DFT results

At the ωB97M-V/SMD//B3LYP-D4 with no outer waters level, aqueous [PbF2(H2O)] (distorted trigonal pyramidal, singlet) shows a Pb IAO atomic charge of 1.38 e, an average F ligand charge (IAO) of -0.75 e, a sum of IAO atomic charges over the coordinated water molecule of 0.12 e and a maximum hydrogen IAO charge of 0.428 e.
According to ωB97X-D3(BJ), gaseous Cu(acac)(CO) (name: (acetylacetonato)(carbonyl)copper) has a Cu–O distance (center to ligand) of 1.947 Å, a Cu–C distance (center to ligand) of 1.818 Å, a smallest C–Cu–O valence angle of 131 deg, a widest C–Cu–O angle of 132 deg and an O–Cu–O angle of 97 deg.
According to PBE0-D3(BJ) on r²SCAN+rVV10 geometries, one H2O molecule in HfSiO₄ in the amorphous state (at one cell's bottleneck, centred 1.37 Å from the nearest atom of the undisturbed glass, closest contact H to O 1.70 Å) (remark: not checked against measurements; a learned potential made the glass; bonds of the glass change; for the intact gas, which may also react with the glass; the barrier is only a lower bound for its path) has an energy barrier for permeation from the gas phase to the highest saddle point on the most favourable path through the glass of 0.38 eV and an overall diffusion barrier along the optimal minimum-energy path (MEP) through the glass, referenced to the lowest-energy site of 1.56 eV.
At the PBE0-D3(BJ)//ωB97X-D3(BJ) level, the gas-phase reaction WF6 + Si(O)(OSiH3)2 → W(OSiF(OSiH3)2)F5 (second reactant: a molecular model of a silanone, which is an Si=O; surface modeled: silica) (remark: not checked against measurements) shows an enthalpy of reaction at 298 K of -346.3 kJ mol⁻¹.
At the PBEsol at r²SCAN's lattice level, a hydrogen interstitial defect adjacent to substitutional carbon on the aluminum site in corundum (Al₂O₃) (charge 0, C3 symmetry, local vibrational mode: the 3rd highest of 4) (remark: its lab check passed, but had no case like this) shows a vibrational frequency in the harmonic approximation of 997 cm⁻¹.
At the r²SCAN+rVV10 level, the reaction H2S(g) → S(surface) + H2(g) on S/Ni(111) with 19.2 S atoms nm⁻² adsorbed on the originally clean surface (0.62 nm² cell) (remark: this method missed its lab check; a rebuilt layer, which a real surface needn't reach; its electronic state is in doubt) shows an average reaction energy from zero to this coverage of -1.08 eV.
According to optB88-vdW//rev-vdW-DF2, HCOO/Ru(0001) with 1.3 preadsorbed C6H5C2H5 per nm² (1.59 nm² cell, PhEt: ethylbenzene) (remark: the same calculation in rev-vdW-DF2 missed its lab check on clean surfaces) has a formation energy relative to H₂O(g), CH₄(g) and H₂(g) of 0.42 eV.
According to r²SCAN + transition-state theory with r²SCAN vibrations, Al vacancy in Al3Sc (space group Pm-3m) (remark: this method missed its lab check on diffusion in compounds) has a log10 Dd (Dd in cm²/s, diffusivity of the defect itself, T = 300 °C) of -11.0.
At the DD-RSH-CAM level, a nitrogen interstitial defect in o-HfO₂ (space group #29) (remark: a lower state may be missing; a further charge may be stable; this method missed its lab check) shows a maximum stable charge state, q_max of 3 e and a lowest charge state that is stable of -3 e.
At the DD-RSH-CAM level, a carbon interstitial defect in orthorhombic HfZrO₄ (space group #65) (remark: a lower state may be missing; this method missed its lab check) shows an ε(+4/0) − Ev of 4.18 eV, an Ec − ε(+4/0) of 2.27 eV, an ε(0/−2) − Ev of 4.24 eV and an Ec − ε(0/−2) of 2.21 eV.
According to optB88-vdW//rev-vdW-DF2, SiClF₃* → SiClF₂* + F* on the Si-terminated tetragonal WSi₂(112) surface (remark: the same calculation in rev-vdW-DF2 missed its lab check) has an ETS − EIS, with the adsorbed reactant as initial state of 0.72 eV and an ETS relative to the gas-phase reactant of 0.36 eV.
According to r²SCAN + Landauer transport, the (1 1 0)-plane anti-phase boundary produced by a 1/2[1 1̄ 1] translation in ScAl (structure type CsCl) (remark: this method missed its lab check on pure metals' clean boundaries) has a specific resistance (resistance × area) of 3.88 fΩ m², a ⟨R⟩, average electron reflection probability of 59.9 % and an areal Landauer conductance of 0.1544 ×10¹⁵ S/m².
At the ωB97M-V/SMD//B3LYP-D4 level, the second intermediate in the aqueous cleavage of the Si-O bond of Si(OH)3-OAl(OH)3⁻ (a cluster model of a silicate of Al) by water (helped by H3PO4) (3 further explicit waters, etchant at 1 mol/L, associative path; at this point: adduct) shows a Wiberg bond order between the central Si and the leaving O of 0.42, an IAO atomic charge at the Si centre of 1.88 e and an IAO-derived partial atomic charge on the O being displaced of -0.88 e.
At the rev-vdW-DF2 level, solid Cu2(C6H10)2(C2O4) (C6H10 has SMILES CCC#CCC, C2O4 has SMILES O=C([O-])C(=O)[O-]) (molecular crystal, space group P21/c, 2 formula units per primitive cell) (remark: this method missed its lab check on differences between like compounds; melting and decomposition are ignored; this method overstates metal-organics' vapor pressures, on average over tenfold; this functional's sublimation energies depend on the pseudopotentials) shows a log10 of the 25 °C saturation vapor pressure in Pa of -9.1, a log10 of the 150 °C saturation vapor pressure in Pa of -0.3, a log10 of the 200 °C saturation vapor pressure in Pa of 1.9, a log10 of the 250 °C saturation vapor pressure in Pa of 3.7 and a solid–vapour equilibrium temperature at 1 Torr of 479 K.
According to DD-r²SCAN, O on C's site next to interstitial H in 4H-SiC (space group P63mc) (in its lowest form at each charge) (remark: not checked against measurements) has a trace of the relaxation volume tensor for q = +1, EF at the VBM of 3.3 Å³, a relaxation volume of the defect with charge +1, electron chemical potential at the CBM of 3.8 Å³, a dΔE_f/dε for (001) in-plane biaxial strain (positive in tension), q = +1, εF = 0 at the VBM of -144 meV/%, a strain sensitivity of the defect formation energy under [100] uniaxial tensile stress, signed minimum over orientations (q = +1, Fermi level at VBM) of -159 meV/% and an upper limit over orientations of the formation energy vs. tensile strain slope, uniaxial stress along [100], charge +1, Fermi energy at the valence band edge of 12 meV/%.
According to r²SCAN+rVV10, a loss peak (mostly the O-H stretch of OH bonded to Si) in the infrared difference spectrum (after less before, reacting groups only, field normal to the surface, 20 cm-1 line width) of the step O-H* + Ru(EtCp)(dmpd) → O-Ru(EtCp)* + Hdmpd (dmpd = 2,4-dimethylpentadienyl) on OH-terminated α-cristobalite SiO₂(101) with 4.9 single Si-OH groups per nm² (1.6 nm² cell) (remark: such values missed their lab check in r2SCAN+rVV10; the product may have lower forms) has a vibrational frequency in the harmonic approximation of 3772 cm⁻¹.